Computed values

Formula	Space group	Functional	Enthalpy of formation [eV/atom]	experiment
Hf5N4Se4	No. 10	r2SCAN+rVV10	-1.81	-
InI3	No. 148	r2SCAN+rVV10	-0.62	InI3 (P21/c): formation enthalpy = -0.6167 eV/atom (298 K)
PdBeSi	No. 216	r2SCAN	-0.19	-
PbSb2Te4	No. 164	r2SCAN+rVV10	-0.20	-
NaLa3I4	No. 164	r2SCAN+rVV10	-1.30	-
ScCo2Be	No. 225	r2SCAN	-0.01	-
MgPtH	No. 123	PBEsol	-0.54	-
Al3BC	No. 194	r2SCAN	-0.19	-